Computed values

## ZnAu$_{2}$F$_{8}$ [P2$_{1}$/c], electrons
HSE06 + spin-orbit coupling results
thermopower at 300 K for a doping level of 1e+18 cm⁻³: -649 uV/K
thermopower at 300 K for a doping level of 1e+19 cm⁻³: -451 uV/K
thermopower at 300 K for a doping level of 1e+20 cm⁻³: -261 uV/K
thermopower at 300 K for a doping level of 1e+21 cm⁻³: -100 uV/K

## CdZn$_{4}$Te$_{4}$S [Imm2], electrons
r2SCAN + spin-orbit coupling results
thermopower at 300 K for a doping level of 1e+18 cm⁻³: -231 uV/K
thermopower at 300 K for a doping level of 1e+19 cm⁻³: -81 uV/K
thermopower at 300 K for a doping level of 1e+20 cm⁻³: -26 uV/K

## alpha-AlO(OH), holes
HSE06 + spin-orbit coupling results
thermopower at 300 K for a doping level of 1e+18 cm⁻³: 641 uV/K
thermopower at 300 K for a doping level of 1e+19 cm⁻³: 444 uV/K
thermopower at 300 K for a doping level of 1e+20 cm⁻³: 250 uV/K
thermopower at 300 K for a doping level of 1e+21 cm⁻³: 91 uV/K

## TlLuS$_{2}$ [R$\bar{3}$m], electrons
r2SCAN + spin-orbit coupling results
thermopower at 300 K for a doping level of 1e+18 cm⁻³: -574 uV/K
thermopower at 300 K for a doping level of 1e+19 cm⁻³: -377 uV/K
thermopower at 300 K for a doping level of 1e+20 cm⁻³: -188 uV/K
thermopower at 300 K for a doping level of 1e+21 cm⁻³: -53 uV/K

## C$_{4}$H$_{14}$F$_{5}$N$_{2}$Sc [Ibam], holes
r2SCAN + spin-orbit coupling results
remark: The holes are so heavy that they may hop rather than move in bands, which the calculation assumes
thermopower at 300 K for a doping level of 1e+18 cm⁻³: 752 uV/K
thermopower at 300 K for a doping level of 1e+19 cm⁻³: 554 uV/K
thermopower at 300 K for a doping level of 1e+20 cm⁻³: 356 uV/K
thermopower at 300 K for a doping level of 1e+21 cm⁻³: 167 uV/K

## Ta2O5 [C2], electrons
r2SCAN + spin-orbit coupling results
thermopower at 300 K for a doping level of 1e+18 cm⁻³: -589 uV/K
thermopower at 300 K for a doping level of 1e+19 cm⁻³: -391 uV/K
thermopower at 300 K for a doping level of 1e+20 cm⁻³: -203 uV/K
thermopower at 300 K for a doping level of 1e+21 cm⁻³: -75 uV/K

## Cd$_{2}$Si$_{2}$AsP$_{3}$ [C2], electrons
r2SCAN + spin-orbit coupling results
thermopower at 300 K for a doping level of 1e+18 cm⁻³: -369 uV/K
thermopower at 300 K for a doping level of 1e+19 cm⁻³: -184 uV/K
thermopower at 300 K for a doping level of 1e+20 cm⁻³: -80 uV/K
thermopower at 300 K for a doping level of 1e+21 cm⁻³: -33 uV/K

## ScTiSbO6 [P-31c], electrons
HSE06 + spin-orbit coupling results
thermopower at 300 K for a doping level of 1e+18 cm⁻³: -664 uV/K
thermopower at 300 K for a doping level of 1e+19 cm⁻³: -466 uV/K
thermopower at 300 K for a doping level of 1e+20 cm⁻³: -274 uV/K
thermopower at 300 K for a doping level of 1e+21 cm⁻³: -124 uV/K

## Mg$_{2}$Rh$_{5}$BeB$_{2}$ [P4/mbm], holes
r2SCAN + spin-orbit coupling results
remark: The undoped crystal's own electrons and holes change the coefficient by 10 μV/K or more up to 10²¹ per cm³ at 300 K, up to 10²¹ at 600 K and up to 10²¹ at 900 K, and the second set's often at heavier doping and lower temperature too. Those values hang on the overlap, and on giving electrons and holes the same relaxation time. r2SCAN can close a real gap
thermopower at 300 K for a doping level of 1e+18 cm⁻³: 1 uV/K
thermopower at 300 K for a doping level of 1e+19 cm⁻³: 1 uV/K
thermopower at 300 K for a doping level of 1e+20 cm⁻³: 1 uV/K
thermopower at 300 K for a doping level of 1e+21 cm⁻³: 1 uV/K

## GaAl$_{2}$Te$_{3}$ [C2/m], holes
HSE06 + spin-orbit coupling results
thermopower at 300 K for a doping level of 1e+18 cm⁻³: 505 uV/K
thermopower at 300 K for a doping level of 1e+19 cm⁻³: 309 uV/K
thermopower at 300 K for a doping level of 1e+20 cm⁻³: 130 uV/K
thermopower at 300 K for a doping level of 1e+21 cm⁻³: 28 uV/K

## zircon-type HfSiO$_{4}$, electrons
HSE06 + spin-orbit coupling results
thermopower at 300 K for a doping level of 1e+18 cm⁻³: -768 uV/K
thermopower at 300 K for a doping level of 1e+19 cm⁻³: -569 uV/K
thermopower at 300 K for a doping level of 1e+20 cm⁻³: -370 uV/K
thermopower at 300 K for a doping level of 1e+21 cm⁻³: -170 uV/K

## W$_{3}$MoS$_{8}$ [P$\bar{6}$m2], electrons
HSE06 + spin-orbit coupling results
thermopower at 300 K for a doping level of 1e+18 cm⁻³: -471 uV/K
thermopower at 300 K for a doping level of 1e+19 cm⁻³: -275 uV/K
thermopower at 300 K for a doping level of 1e+20 cm⁻³: -102 uV/K
thermopower at 300 K for a doping level of 1e+21 cm⁻³: -51 uV/K

## Ruddlesden–Popper Li$_{2}$La$_{2}$Ti$_{3}$O$_{10}$, holes
HSE06 + spin-orbit coupling results
thermopower at 300 K for a doping level of 1e+18 cm⁻³: 734 uV/K
thermopower at 300 K for a doping level of 1e+19 cm⁻³: 536 uV/K
thermopower at 300 K for a doping level of 1e+20 cm⁻³: 344 uV/K
thermopower at 300 K for a doping level of 1e+21 cm⁻³: 173 uV/K

## GaTiSbO$_{6}$ [P4$_{2}$nm], electrons
HSE06 + spin-orbit coupling results
thermopower at 300 K for a doping level of 1e+18 cm⁻³: -509 uV/K
thermopower at 300 K for a doping level of 1e+19 cm⁻³: -314 uV/K
thermopower at 300 K for a doping level of 1e+20 cm⁻³: -138 uV/K
thermopower at 300 K for a doping level of 1e+21 cm⁻³: -43 uV/K

## Ag$_{2}$TeSe [Cm], holes
r2SCAN + spin-orbit coupling results
remark: The undoped crystal's own electrons and holes change the coefficient by 10 μV/K or more up to 10²¹ per cm³ at 300 K, up to 10²¹ at 600 K and up to 10²¹ at 900 K, and the second set's often at heavier doping and lower temperature too. Those values, of which some even have their sign reversed, hang on the overlap, and on giving electrons and holes the same relaxation time. r2SCAN can close a real gap. HSE06 gives these bands no gap
thermopower at 300 K for a doping level of 1e+18 cm⁻³: -10 uV/K
thermopower at 300 K for a doping level of 1e+19 cm⁻³: -10 uV/K
thermopower at 300 K for a doping level of 1e+20 cm⁻³: -10 uV/K
thermopower at 300 K for a doping level of 1e+21 cm⁻³: -8 uV/K

## Sc$_{2}$HfS$_{5}$ [Cmcm], electrons
r2SCAN + spin-orbit coupling results
thermopower at 300 K for a doping level of 1e+18 cm⁻³: -539 uV/K
thermopower at 300 K for a doping level of 1e+19 cm⁻³: -343 uV/K
thermopower at 300 K for a doping level of 1e+20 cm⁻³: -164 uV/K
thermopower at 300 K for a doping level of 1e+21 cm⁻³: -81 uV/K

## Ba$_{2}$PdH$_{4}$ [Pnma], electrons
HSE06 + spin-orbit coupling results
thermopower at 300 K for a doping level of 1e+18 cm⁻³: -553 uV/K
thermopower at 300 K for a doping level of 1e+19 cm⁻³: -357 uV/K
thermopower at 300 K for a doping level of 1e+20 cm⁻³: -178 uV/K
thermopower at 300 K for a doping level of 1e+21 cm⁻³: -71 uV/K

## delta-WO$_{3}$, electrons
HSE06 + spin-orbit coupling results
thermopower at 300 K for a doping level of 1e+18 cm⁻³: -560 uV/K
thermopower at 300 K for a doping level of 1e+19 cm⁻³: -362 uV/K
thermopower at 300 K for a doping level of 1e+20 cm⁻³: -165 uV/K
thermopower at 300 K for a doping level of 1e+21 cm⁻³: -27 uV/K

## K2ZnTe2 [Ibam], electrons
HSE06 + spin-orbit coupling results
thermopower at 300 K for a doping level of 1e+18 cm⁻³: -507 uV/K
thermopower at 300 K for a doping level of 1e+19 cm⁻³: -310 uV/K
thermopower at 300 K for a doping level of 1e+20 cm⁻³: -127 uV/K
thermopower at 300 K for a doping level of 1e+21 cm⁻³: -51 uV/K

## SrGe3S4 [Pm], holes
HSE06 + spin-orbit coupling results
thermopower at 300 K for a doping level of 1e+18 cm⁻³: 531 uV/K
thermopower at 300 K for a doping level of 1e+19 cm⁻³: 333 uV/K
thermopower at 300 K for a doping level of 1e+20 cm⁻³: 146 uV/K
thermopower at 300 K for a doping level of 1e+21 cm⁻³: 29 uV/K

## BaAg$_{2}$SnSe$_{4}$ [I222], electrons
r2SCAN + spin-orbit coupling results
remark: The undoped crystal's own electrons and holes change the coefficient by 10 μV/K or more up to 10¹⁸ per cm³ at 600 K and up to 10¹⁹ at 900 K, and the second set's often at heavier doping and lower temperature too. Those values hang on the gap, and on giving electrons and holes the same relaxation time. r2SCAN usually makes a gap too narrow. HSE06 gives these bands a gap of 0.88 eV
thermopower at 300 K for a doping level of 1e+18 cm⁻³: -335 uV/K
thermopower at 300 K for a doping level of 1e+19 cm⁻³: -154 uV/K
thermopower at 300 K for a doping level of 1e+20 cm⁻³: -58 uV/K
thermopower at 300 K for a doping level of 1e+21 cm⁻³: -50 uV/K

## SrBiCuSe3 [P21/m], electrons
HSE06 + spin-orbit coupling results
thermopower at 300 K for a doping level of 1e+18 cm⁻³: -475 uV/K
thermopower at 300 K for a doping level of 1e+19 cm⁻³: -277 uV/K
thermopower at 300 K for a doping level of 1e+20 cm⁻³: -88 uV/K
thermopower at 300 K for a doping level of 1e+21 cm⁻³: -14 uV/K

## Sm2O2(CN2) [P-3m1], holes
r2SCAN + spin-orbit coupling results
thermopower at 300 K for a doping level of 1e+18 cm⁻³: 719 uV/K
thermopower at 300 K for a doping level of 1e+19 cm⁻³: 521 uV/K
thermopower at 300 K for a doping level of 1e+20 cm⁻³: 325 uV/K
thermopower at 300 K for a doping level of 1e+21 cm⁻³: 146 uV/K

## Ba$_{3}$Al$_{3}$P$_{5}$ [R$\bar{3}$c], electrons
HSE06 hybrid DFT results
thermopower at 300 K for a doping level of 1e+18 cm⁻³: -608 uV/K
thermopower at 300 K for a doping level of 1e+19 cm⁻³: -410 uV/K
thermopower at 300 K for a doping level of 1e+20 cm⁻³: -214 uV/K
thermopower at 300 K for a doping level of 1e+21 cm⁻³: -39 uV/K

## LiGaBr$_{4}$ [P2$_{1}$/c], holes
r2SCAN + spin-orbit coupling results
thermopower at 300 K for a doping level of 1e+18 cm⁻³: 626 uV/K
thermopower at 300 K for a doping level of 1e+19 cm⁻³: 429 uV/K
thermopower at 300 K for a doping level of 1e+20 cm⁻³: 243 uV/K
thermopower at 300 K for a doping level of 1e+21 cm⁻³: 96 uV/K

## Ba$_{2}$SrCaSe$_{4}$ [P2/m], holes
HSE06 + spin-orbit coupling results
thermopower at 300 K for a doping level of 1e+18 cm⁻³: 489 uV/K
thermopower at 300 K for a doping level of 1e+19 cm⁻³: 297 uV/K
thermopower at 300 K for a doping level of 1e+20 cm⁻³: 134 uV/K
thermopower at 300 K for a doping level of 1e+21 cm⁻³: 43 uV/K

## In$_{2}$GeSe$_{4}$ [C2/m], electrons
r2SCAN + spin-orbit coupling results
remark: The undoped crystal's own electrons and holes change the coefficient by 10 μV/K or more up to 10¹⁹ per cm³ at 600 K and up to 10²⁰ at 900 K, and the second set's often at heavier doping and lower temperature too. Those values hang on the gap, and on giving electrons and holes the same relaxation time. r2SCAN usually makes a gap too narrow. HSE06 gives these bands a gap of 0.56 eV
thermopower at 300 K for a doping level of 1e+18 cm⁻³: -416 uV/K
thermopower at 300 K for a doping level of 1e+19 cm⁻³: -236 uV/K
thermopower at 300 K for a doping level of 1e+20 cm⁻³: -103 uV/K
thermopower at 300 K for a doping level of 1e+21 cm⁻³: -30 uV/K

## Sn$_{2}$O(CN$_{2}$) [Pccn], electrons
r2SCAN + spin-orbit coupling results
thermopower at 300 K for a doping level of 1e+18 cm⁻³: -466 uV/K
thermopower at 300 K for a doping level of 1e+19 cm⁻³: -272 uV/K
thermopower at 300 K for a doping level of 1e+20 cm⁻³: -110 uV/K
thermopower at 300 K for a doping level of 1e+21 cm⁻³: -39 uV/K

## Ga$_{2}$Te$_{5}$ [Cmc2$_{1}$], electrons
HSE06 + spin-orbit coupling results
thermopower at 300 K for a doping level of 1e+18 cm⁻³: -544 uV/K
thermopower at 300 K for a doping level of 1e+19 cm⁻³: -347 uV/K
thermopower at 300 K for a doping level of 1e+20 cm⁻³: -157 uV/K
thermopower at 300 K for a doping level of 1e+21 cm⁻³: -14 uV/K

## C$_{16}$H$_{22}$CdN$_{4}$O$_{8}$ [P$\bar{1}$], electrons
r2SCAN + spin-orbit coupling results
thermopower at 300 K for a doping level of 1e+18 cm⁻³: -642 uV/K
thermopower at 300 K for a doping level of 1e+19 cm⁻³: -444 uV/K
thermopower at 300 K for a doping level of 1e+20 cm⁻³: -248 uV/K
thermopower at 300 K for a doping level of 1e+21 cm⁻³: -58 uV/K

## cubic BaSnO$_{3}$, holes
r2SCAN + spin-orbit coupling results
thermopower at 300 K for a doping level of 1e+18 cm⁻³: 734 uV/K
thermopower at 300 K for a doping level of 1e+19 cm⁻³: 536 uV/K
thermopower at 300 K for a doping level of 1e+20 cm⁻³: 339 uV/K
thermopower at 300 K for a doping level of 1e+21 cm⁻³: 152 uV/K

## ScAlTeO$_{6}$ [P$\bar{3}$1c], electrons
HSE06 + spin-orbit coupling results
thermopower at 300 K for a doping level of 1e+18 cm⁻³: -612 uV/K
thermopower at 300 K for a doping level of 1e+19 cm⁻³: -414 uV/K
thermopower at 300 K for a doping level of 1e+20 cm⁻³: -222 uV/K
thermopower at 300 K for a doping level of 1e+21 cm⁻³: -76 uV/K